Simulation summary

first transition state in the aqueous cleavage of the Si-O bond of Si(C(CH3)3)(OH)2-OSiH3 (a cluster model of a low-k film or a silane's monolayer) by F⁻, 3 further explicit waters, etchant at 1 mol/L, associative path; at this point: Si-F forms / ωB97M-V/SMD//B3LYP-D4 / Si-O Wiberg bond order (bond to the leaving group) 0.65 / intrinsic atomic orbital charge on the central Si 1.76 e / intrinsic atomic orbital charge on the leaving O -1.02 e / Si-F Wiberg bond order (forming bond) 0.20
the first intermediate in the aqueous cleavage of the Si-O bond of SiF3-OSi(OH)3 (a cluster model of SiO2) by water, 3 further explicit waters, in pure water, associative path; at this point: adduct / ωB97M-V/SMD//B3LYP-D4 / Si-O Wiberg bond order (bond to the leaving group) 0.70 / intrinsic atomic orbital charge on the central Si 2.05 e / intrinsic atomic orbital charge on the leaving O -1.03 e
the second intermediate in the aqueous cleavage of the Si-O bond of Si(OSiH3)2(CH3)-OSiH3 (a cluster model of a low-k organosilicate) by water (helped by H2PO4⁻), 3 further explicit waters, etchant at 1 mol/L, associative path; at this point: adduct / ωB97M-V/SMD//B3LYP-D4 / Si-O Wiberg bond order (bond to the leaving group) 0.44 / intrinsic atomic orbital charge on the central Si 1.74 e / intrinsic atomic orbital charge on the leaving O -0.98 e
3rd TS for Si-O cleavage with HF2⁻(aq) as the etching species and the Si(OH)F2-OSiH3 cluster standing in for SiO2, 3 further explicit waters, etchant at 1 mol/L, associative path; at this point: H transfer / ωB97M-V/SMD//B3LYP-D4 / Si-O Wiberg bond order (bond to the leaving group) 0.43 / intrinsic atomic orbital charge on the central Si 1.96 e / intrinsic atomic orbital charge on the leaving O -0.92 e
second transition state in the aqueous cleavage of the Si-O bond of Si(NH2)2(OH)-OSiH3 (a cluster model of silicon oxynitride) by water, 3 further explicit waters, in pure water, associative path; at this point: H transfer / ωB97M-V/SMD//B3LYP-D4 / Si-O Wiberg bond order (bond to the leaving group) 0.65 / intrinsic atomic orbital charge on the central Si 1.83 e / intrinsic atomic orbital charge on the leaving O -1.03 e
fourth transition state in the aqueous cleavage of the Si-O bond of Si(NH2)2(OH)-OSiH3 (a cluster model of silicon oxynitride) by H3PO4, 3 further explicit waters, etchant at 1 mol/L, associative path; at this point: 2 H transfers / ωB97M-V/SMD//B3LYP-D4 / Si-O Wiberg bond order (bond to the leaving group) 0.46 / intrinsic atomic orbital charge on the central Si 1.78 e / intrinsic atomic orbital charge on the leaving O -0.89 e
second transition state in the aqueous cleavage of the Si-O bond of SiF2-O in the ring SiF2O(SiH2O)3 (a cluster model of SiO2) by HF, 3 further explicit waters, etchant at 1 mol/L, associative path; at this point: Si-O forms / ωB97M-V/SMD//B3LYP-D4 / Si-O Wiberg bond order (bond to the leaving group) 0.64 / intrinsic atomic orbital charge on the central Si 1.98 e / intrinsic atomic orbital charge on the leaving O -1.01 e / Si-O Wiberg bond order (forming bond) 0.05
first intermediate in the aqueous cleavage of the Si-O bond of Si(OH)F2-OSiH3 (a cluster model of SiO2) by water (helped by NH4⁺), 3 further explicit waters, etchant at 1 mol/L, associative path; at this point: adduct / ωB97M-V/SMD//B3LYP-D4 / Si-O Wiberg bond order (bond to the leaving group) 0.70 / intrinsic atomic orbital charge on the central Si 1.98 e / intrinsic atomic orbital charge on the leaving O -1.03 e
the second intermediate in the aqueous cleavage of the Si-O bond of Si(OSi(OH)3)2F-OSi(OH)3 (a cluster model of SiO2) by acid hydrolysis with H3O⁺, 3 further explicit waters, etchant at 1 mol/L, associative path; at this point: adduct / ωB97M-V/SMD//B3LYP-D4 / Si-O Wiberg bond order (bond to the leaving group) 0.40 / intrinsic atomic orbital charge on the central Si 1.97 e / intrinsic atomic orbital charge on the leaving O -0.86 e
first intermediate in the aqueous cleavage of the Si-O bond of Si(OSi(OH)3)F2-OSi(OH)3 (a cluster model of SiO2) by water, 3 further explicit waters, in pure water, associative path; at this point: adduct / ωB97M-V/SMD//B3LYP-D4 / Si-O Wiberg bond order (bond to the leaving group) 0.70 / intrinsic atomic orbital charge on the central Si 2.00 e / intrinsic atomic orbital charge on the leaving O -1.02 e
fourth transition state in the aqueous cleavage of the Si-O bond of Si(OSiH3)F2-OSiH3 (a cluster model of SiO2) by water (helped by NH4⁺), 3 further explicit waters, etchant at 1 mol/L, associative path; at this point: Si-O breaks / ωB97M-V/SMD//B3LYP-D4 / Si-O Wiberg bond order (bond to the leaving group) 0.20 / intrinsic atomic orbital charge on the central Si 2.01 e / intrinsic atomic orbital charge on the leaving O -0.88 e
the first intermediate in the aqueous cleavage of the Si-O bond of Si(OSiH3)(OH)2-OSiH3 (a cluster model of SiO2) by HF, 6 further explicit waters, etchant at 1 mol/L, associative path; at this point: adduct / ωB97M-V/SMD//B3LYP-D4 / Si-O Wiberg bond order (bond to the leaving group) 0.52 / intrinsic atomic orbital charge on the central Si 1.89 e / intrinsic atomic orbital charge on the leaving O -1.02 e / Si-F Wiberg bond order (new bond) 0.48
second transition state in the aqueous cleavage of the Si-O bond of Si(C3H7)(OH)2-OSiH3 (a cluster model of a low-k film or a silane's monolayer) by water (helped by H3PO4), 3 further explicit waters, etchant at 1 mol/L, associative path; at this point: Si-O breaks and 2 H transfers / ωB97M-V/SMD//B3LYP-D4 / Si-O Wiberg bond order (bond to the leaving group) 0.40 / intrinsic atomic orbital charge on the central Si 1.76 e / intrinsic atomic orbital charge on the leaving O -0.89 e
third transition state in the aqueous cleavage of the Si-O bond of Si(NHSiH3)2(OH)-OSiH3 (a cluster model of silicon oxynitride) by H3PO4, 3 further explicit waters, etchant at 1 mol/L, associative path; at this point: Si-O forms / ωB97M-V/SMD//B3LYP-D4 / Si-O Wiberg bond order (bond to the leaving group) 0.67 / intrinsic atomic orbital charge on the central Si 1.80 e / intrinsic atomic orbital charge on the leaving O -1.02 e / Si-O Wiberg bond order (forming bond) 0.06
the intermediate in the aqueous cleavage of the Si-O bond of Si(OSiH3)F2-OSiH3 (a cluster model of SiO2) by HF with acetic acid, 3 further explicit waters, etchant at 1 mol/L, its parts already together, associative path; at this point: adduct / ωB97M-V/SMD//B3LYP-D4 / Si-O Wiberg bond order (bond to the leaving group) 0.67 / intrinsic atomic orbital charge on the central Si 1.99 e / intrinsic atomic orbital charge on the leaving O -1.00 e
second transition state in the aqueous cleavage of the Si-O bond of Si(OH)3-OSn(OH)3 (a cluster model of a silicate of Sn) by F⁻, 3 further explicit waters, etchant at 1 mol/L, associative path; at this point: 2 H transfers / ωB97M-V/SMD//B3LYP-D4 / Si-O Wiberg bond order (bond to the leaving group) 0.57 / intrinsic atomic orbital charge on the central Si 1.90 e / intrinsic atomic orbital charge on the leaving O -0.97 e
intermediate in the aqueous cleavage of the Si-O bond of Si(C2H5)(OH)2-OSiH3 (a cluster model of a low-k film or a silane's monolayer) by HF2⁻, 3 further explicit waters, etchant at 1 mol/L, associative path; at this point: adduct / ωB97M-V/SMD//B3LYP-D4 / Si-O Wiberg bond order (bond to the leaving group) 0.57 / intrinsic atomic orbital charge on the central Si 1.79 e / intrinsic atomic orbital charge on the leaving O -1.04 e / Si-F Wiberg bond order (new bond) 0.40
first transition state in the aqueous cleavage of the Si-O bond of Si(C3H7)(OH)2-OSiH3 (a cluster model of a low-k film or a silane's monolayer) by water (helped by H3PO4), 3 further explicit waters, etchant at 1 mol/L, associative path; at this point: Si-O forms / ωB97M-V/SMD//B3LYP-D4 / Si-O Wiberg bond order (bond to the leaving group) 0.59 / intrinsic atomic orbital charge on the central Si 1.75 e / intrinsic atomic orbital charge on the leaving O -1.00 e / Si-O Wiberg bond order (forming bond) 0.25
second activated complex formed when an aqueous HF2⁻ ion cleaves the silicon–oxygen bond of the SiO2 model compound SiF3-OSi(OH)F2, 3 further explicit waters, etchant at 1 mol/L, associative path; at this point: Si-F forms and H transfer / ωB97M-V/SMD//B3LYP-D4 / Si-O Wiberg bond order (bond to the leaving group) 0.61 / intrinsic atomic orbital charge on the central Si 2.04 e / intrinsic atomic orbital charge on the leaving O -1.03 e / Si-F Wiberg bond order (forming bond) 0.08
third transition state in the aqueous cleavage of the Si-O bond of Si(OSiH3)F2-OSiH3 (a cluster model of SiO2) by two HF, 3 further explicit waters, etchant at 1 mol/L, its parts already together, associative path; at this point: Si-O breaks / ωB97M-V/SMD//B3LYP-D4 / Si-O Wiberg bond order (bond to the leaving group) 0.23 / intrinsic atomic orbital charge on the central Si 2.07 e / intrinsic atomic orbital charge on the leaving O -0.87 e
second transition state in the aqueous cleavage of the Si-O bond of Si(OH)3-OAs(OH)2 (a cluster model of arsenic-doped oxide) by F⁻, 3 further explicit waters, etchant at 1 mol/L, associative path; at this point: Si-O breaks / ωB97M-V/SMD//B3LYP-D4 / Si-O Wiberg bond order (bond to the leaving group) 0.24 / intrinsic atomic orbital charge on the central Si 1.92 e / intrinsic atomic orbital charge on the leaving O -0.95 e
second transition state in the aqueous cleavage of the Si-O bond of Si(OH)3-OGe(OH)3 (a cluster model of SiGe's oxide) by acid hydrolysis with H3O⁺, 3 further explicit waters, etchant at 1 mol/L, associative path; at this point: H transfer / ωB97M-V/SMD//B3LYP-D4 / Si-O Wiberg bond order (bond to the leaving group) 0.38 / intrinsic atomic orbital charge on the central Si 1.90 e / intrinsic atomic orbital charge on the leaving O -0.81 e
the first transition state in the aqueous cleavage of the Si-O bond of Si(OSiH3)F2-OSiH3 (a cluster model of SiO2) by HF2⁻ with NH4⁺, 3 further explicit waters, etchant at 1 mol/L, its parts already together, associative path; at this point: Si-F forms / ωB97M-V/SMD//B3LYP-D4 / Si-O Wiberg bond order (bond to the leaving group) 0.75 / intrinsic atomic orbital charge on the central Si 2.02 e / intrinsic atomic orbital charge on the leaving O -1.01 e / Si-F Wiberg bond order (forming bond) 0.17
fourth transition state in the aqueous cleavage of the Si-O bond of SiF2-O in the ring SiF2O(SiH2O)3 (a cluster model of SiO2) by HF2⁻, 3 further explicit waters, etchant at 1 mol/L, associative path; at this point: Si-O breaks / ωB97M-V/SMD//B3LYP-D4 / Si-O Wiberg bond order (bond to the leaving group) 0.04 / intrinsic atomic orbital charge on the central Si 2.03 e / intrinsic atomic orbital charge on the leaving O -0.91 e